Simulation summary

In at an interstitial site in IrO2 (No. 136) was studied in RPBE on r2SCAN geometries (remark: not checked against measurements), where its heat of solution of In from bulk indium equals 4.54 eV. Within r2SCAN+rVV10 on rescaled r2SCAN geometries, vacancy-trapped bromine in W (No. 223) (the lowest of the inequivalent W sites, Br next to 10 W, including the vacancy's formation, Br taken from Br2 gas) (remark: not checked against measurements) is found to have a solution energy E_sol excluding zero-point energy of 4.95 eV and an energy of dissolution (r2SCAN ZPVE included) of 4.97 eV. Within optB86b-vdW on r2SCAN geometries, a vanadium-for-Al substitution in Mo3Al (No. 223) (remark: not checked against measurements) is found to have a defect formation energy of dissolved V, chemical potentials fixed by bulk V and bulk Al of 1.12 eV. Within r2SCAN+rVV10, one N2 molecule in vitreous Hf2Si2O5N2 (at one cell's lowest site, centred 2.39 Å from the nearest atom of the undisturbed glass, closest contact N to Hf 2.45 Å) (remark: not checked against measurements; a learned potential made the glass) is found to have a solution energy (relative to the free gas, negative if bound) of 0.02 eV and a change in zero-point energy on dissolution of 0.07 eV. F trapped at a vacancy of Mo in MoP (P-6m2) (F next to 2 Mo and 4 P, including the vacancy's formation, F taken from HF with release of H2, removed Mo referred to the pure element) was studied in PBEsol on rescaled r2SCAN geometries (remark: not checked against measurements), where its solution energy E_sol excluding zero-point energy equals 4.16 eV and its energy of dissolution (r2SCAN ZPVE included) equals 4.11 eV. Within DFT-r2SCAN, Ar bound to the Si vacancy in RuSi (No. 221) (Ar next to 8 Ru and 6 Si, including the vacancy's formation, Ar taken from Ar gas, removed Si referred to the pure element) (remark: not checked against measurements) is found to have a solution energy E_sol excluding zero-point energy of 7.42 eV and an E_sol (with ZPE) of 7.47 eV. Within PBEsol on r2SCAN geometries, an Cr atom inserted into amorphous InGaZnO4 (charge +3, Fermi level at mid-gap, mean over cells' lowest sites) (remark: not checked against measurements; a learned potential made the glass; an electronic state is unsure) is found to have an incorporation energy with respect to bulk Cr of -3.47 eV and a solution energy with a gas-phase Cr atom as reference of -8.21 eV. A Nb-for-Si substitution in ZrSi2 (No. 63) (the lowest of the inequivalent sites) was studied in RPBE on r2SCAN geometries (remark: not checked against measurements), where its defect formation energy of dissolved Nb, chemical potentials fixed by bulk Nb and bulk Si equals 1.36 eV. Within r2SCAN+rVV10, one H2 molecule in amorphous GeSe2 (at one cell's lowest site, centred 3.45 Å from the nearest atom of the undisturbed glass, closest contact H to Se 3.25 Å) (remark: not checked against measurements; a learned potential made the glass) is found to have a solution energy (relative to the free gas, negative if bound) of -0.11 eV and a change in zero-point energy on dissolution of 0.05 eV. Within DFT-r2SCAN, Y on Pd's site in Pd2Si (P-62m) (the lowest of the inequivalent sites) (remark: not checked against measurements) is found to have a defect formation energy of dissolved Y, chemical potentials fixed by bulk Y and bulk Pd of -0.56 eV. A Cu-for-Al substitution in OsAl (No. 221) (rich limits set by the pure elements or spontaneous vacancies, ignoring other compounds) was studied in RPBE on r2SCAN geometries (remark: not checked against measurements), where its Cu impurity formation energy in the Os-rich limit, referenced to bulk Cu equals 1.29 eV and its Cu impurity formation energy in the Al-rich limit, referenced to bulk Cu equals 2.02 eV. Vacancy-trapped nitrogen in Ta (No. 229) (N next to 6 Ta, including the vacancy's formation, N taken from N2 gas) was studied in r2SCAN+rVV10 on rescaled r2SCAN geometries (remark: not checked against measurements), where its solution energy E_sol excluding zero-point energy equals -0.22 eV and its energy of dissolution (r2SCAN ZPVE included) equals -0.20 eV. He bound to the Al vacancy in AuAl2 (No. 225) (He next to 7 Al and 6 Au, including the vacancy's formation, He taken from He gas, removed Al referred to the pure element) was studied in DFT-r2SCAN (remark: not checked against measurements; a site further from the vacancy may bind it more), where its solution energy E_sol excluding zero-point energy equals 2.97 eV and its E_sol (with ZPE) equals 3.05 eV. Within r2SCAN+rVV10 on r2SCAN geometries, an Au atom inserted into amorphous Al2O3 (charge +2, Fermi level at mid-gap, mean over cells' lowest sites) (remark: not checked against measurements; a learned potential made the glass) is found to have an incorporation energy with respect to bulk Au of 4.51 eV and a solution energy with a gas-phase Au atom as reference of 0.69 eV. Within RPBE on rescaled r2SCAN geometries, O trapped at a vacancy of C in TiC (Fm-3m) (O next to 6 Ti, including the vacancy's formation, O taken from O2 gas, removed C referred to the pure element) (remark: not checked against measurements) is found to have a solution energy E_sol excluding zero-point energy of -3.80 eV and an energy of dissolution (r2SCAN ZPVE included) of -3.77 eV. Within optB86b-vdW on r2SCAN geometries, Rh on V's site in VN (P-6m2) (remark: not checked against measurements) is found to have a defect formation energy of dissolved Rh, chemical potentials fixed by bulk Rh and bulk V of 4.52 eV. an Pt atom inserted into amorphous Ru80P20 (relaxed from the largest voids, mean over sites) was studied in DFT-r2SCAN (remark: not checked against measurements; a learned potential made the glass), where its incorporation energy with respect to bulk Pt equals 0.88 eV and its saddle-point energy of the lowest-barrier hop relative to bulk Pt equals 2.16 eV. Sn on Pt's site in PtAl2 (Fm-3m) was studied in DFT-r2SCAN (remark: not checked against measurements), where its defect formation energy of dissolved Sn, chemical potentials fixed by bulk Sn and bulk Pt equals 2.83 eV. Cr on Hf's site in HfN (Fm-3m) was studied in PBEsol on r2SCAN geometries (remark: not checked against measurements), where its defect formation energy of dissolved Cr, chemical potentials fixed by bulk Cr and bulk Hf equals 3.33 eV. Within optB86b-vdW on r2SCAN geometries, Pt on V's site in V2AlC (P63/mmc) (remark: not checked against measurements) is found to have a defect formation energy of dissolved Pt, chemical potentials fixed by bulk Pt and bulk V of 1.77 eV. borosilicate glass with four B for every 15 Si, containing one interstitial La atom (charge +1, Fermi level at mid-gap, mean over cells' lowest sites) was studied in DD-PBE0 on r2SCAN geometries (remark: not checked against measurements; the glass is a bond-switching model), where its solution energy with a gas-phase La atom as reference equals -5.49 eV. Within RPBE on r2SCAN geometries, a Bi-for-Ti substitution in TiSi2 (No. 70) (rich limits set by the pure elements or spontaneous vacancies, ignoring other compounds) (remark: not checked against measurements) is found to have a Bi impurity formation energy in the Ti-rich limit, referenced to bulk Bi of 5.77 eV and a Bi impurity formation energy in the Si-rich limit, referenced to bulk Bi of 4.22 eV. Within HSE06 on r2SCAN geometries, an interstitial iridium impurity in amorphous hydrogenated carbon (a-C:H, 36% H) (charge +1, Fermi level at mid-gap, mean over cells' lowest sites) (remark: not checked against measurements; the glass is a bond-switching model; charge or spin leaves the guest in some cells) is found to have a solution energy with a gas-phase Ir atom as reference of -3.28 eV. Within DD-PBE0 on r2SCAN geometries, an Ga atom inserted into amorphous Ta3N5 (charge +3, Fermi level at mid-gap, mean over cells' lowest sites) (remark: not checked against measurements; a learned potential made the glass) is found to have a solution energy with a gas-phase Ga atom as reference of -4.50 eV. Cd at an interstitial site in TaB2 (No. 191) was studied in DFT-r2SCAN (remark: not checked against measurements; the ideal crystal is unstable in this method; it pushes an atom of B off its site), where its heat of solution of Cd from bulk cadmium equals 11.42 eV. Within HSE06 on r2SCAN geometries, an extra Rh atom in hydrogenated amorphous carbon (a-C:H) with 36% H (charge 0, mean over cells' lowest sites) (remark: not checked against measurements; the glass is a bond-switching model; the glass settled further in some cells) is found to have a solution energy with a gas-phase Rh atom as reference of -3.22 eV. Cl bound to the Si vacancy in CoSi (No. 198) (Cl next to 7 Co and 3 Si, including the vacancy's formation, Cl taken from HCl with release of H2, removed Si referred to the pure element) was studied in PBEsol on rescaled r2SCAN geometries (remark: not checked against measurements), where its solution energy E_sol excluding zero-point energy equals 5.28 eV and its energy of dissolution (r2SCAN ZPVE included) equals 5.28 eV. Within RPBE on r2SCAN geometries, an Zn atom inserted into amorphous Ni55W45 (relaxed from the largest voids, mean over sites) (remark: not checked against measurements; a learned potential made the glass) is found to have an incorporation energy with respect to bulk Zn of 0.04 eV. Interstitial Pt in WC (P-6m2) was studied in RPBE on r2SCAN geometries (remark: not checked against measurements; it pushes an atom of C off its site), where its heat of solution of Pt from bulk platinum equals 11.48 eV. Within DFT-r2SCAN, an Sn atom inserted into amorphous Si4O5N2 (charge +2, Fermi level at mid-gap, mean over cells' lowest sites) (remark: not checked against measurements; a learned potential made the glass) is found to have an incorporation energy with respect to bulk Sn of 2.22 eV and a solution energy with a gas-phase Sn atom as reference of -0.90 eV. Within RPBE on r2SCAN geometries, Fe on Ta's site in TaN (P-62m) (the lowest of the inequivalent sites, rich limits set by the pure elements or spontaneous vacancies, ignoring other compounds) (remark: not checked against measurements; may not be converged with the cell's size) is found to have a Fe impurity formation energy in the Ta-rich limit, referenced to bulk Fe of 2.27 eV and a Fe impurity formation energy in the N-rich limit, referenced to bulk Fe of 0.30 eV. A K-for-Al substitution in RuAl (No. 221) (rich limits set by the pure elements or spontaneous vacancies, ignoring other compounds) was studied in optB86b-vdW on r2SCAN geometries (remark: not checked against measurements), where its K impurity formation energy in the Ru-rich limit, referenced to bulk K equals 6.26 eV and its K impurity formation energy in the Al-rich limit, referenced to bulk K equals 7.52 eV.